First-principles data

When S substituting for C in V2AlC MAX phase in P63/mmc (1 in 8) is calculated with SevenNet-l3i5 (machine-learned potential), the substitution energy is 1.00 eV. We ran MACE-MPA-0 (machine-learned potential) on a P atom occupying a Te lattice site in GaHg2AgTe4 in I-42m, no. 121 (1-in-16 replacement) and found that its substitution energy is 0.62 eV. When a Ta atom occupying a Nb lattice site in NbZr5CN5 in P4/mmm, no. 123 (1-in-4 replacement) is calculated with HSE06, the substitution energy is 0.23 eV. We ran HSE06 on Ga substituting for Si in WTi2C2Si in P63/mmc (1 in 8) and found that its substitution energy is -0.21 eV. We ran r2SCAN on an Al atom occupying a Ge lattice site (site 1 of 2) in LaGe2TaO8 in I-4, no. 82 (1-in-4 replacement) and found that its substitution energy is -1.39 eV. We ran mBEEF on As substituting for Te (next to 4 Cd) in Cd3HgTe4 in Amm2 (1 in 16) (remark: doubtful: it includes the strain energy of another functional's geometry) and found that its substitution energy is 1.53 eV. We ran BEEF-vdW on an In atom occupying a Zn lattice site in wurtzite-stannite ZnCu2SiSe4 (1-in-4 replacement) (remark: doubtful: it includes the strain energy of another functional's geometry) and found that its substitution energy is 1.14 eV. We ran PET-OMat-S (machine-learned potential) on an As atom occupying a Se lattice site in W3TaS6Se2 in Pmm2, no. 25 (1-in-4 replacement) (remark: doubtful: it includes the strain energy of another functional's geometry) and found that its substitution energy is 1.65 eV. We ran HSE06 on an As atom occupying a Si lattice site in AlMn2Si in P4/mmm, no. 123 (1-in-8 replacement) (remark: doubtful: it includes the strain energy of another functional's geometry) and found that its substitution energy is 0.82 eV. We ran MACE-MPA-0 (machine-learned potential) on an As atom occupying a S lattice site (site 3 of 4) in Ca2GeS4 in P2_1, no. 4 (1-in-16 replacement) and found that its substitution energy is 1.83 eV. When a S atom occupying a Sb lattice site (site 1 of 7) in ordered In0.875Ga0.125As0.125Sb0.875 in Cm, no. 8 (1-in-21 replacement) is calculated with SG4 (remark: doubtful: it includes the strain energy of another functional's geometry), the substitution energy is -0.44 eV. When Cs substituting for Ba in Ba2MnO4 in I4/mmm (1 in 10) is calculated with PBEsol (remark: not the ground state), the substitution energy is 4.13 eV. When a Ga atom occupying a Hg lattice site (next to 2 Se and 2 Te) in ordered Mg0.25Hg0.75Se0.5Te0.5 in Pmm2, no. 25 (1-in-12 replacement) is calculated with r2SCAN, the substitution energy is -0.19 eV. When Sn substituting for As (4-fold site) in Sr2MgRh4As3 in C222 (1 in 9) is calculated with PBEsol, the substitution energy is -0.01 eV. When a W atom occupying a vanadium lattice site in RhIr6V in P4/mmm, no. 123 (1-in-4 replacement) is calculated with PET-OMAD-S (machine-learned potential), the substitution energy is 0.57 eV. We ran AM05 on an As atom occupying a Si lattice site (site 2 of 3) in Ni2VSi3 in R3m, no. 160 (1-in-12 replacement) (remark: doubtful: it includes the strain energy of another functional's geometry) and found that its substitution energy is 0.79 eV.